1. CsNO2 (cesium nitrite) (P3_121, No. 152): r2SCAN+rVV10 B_0 19 GPa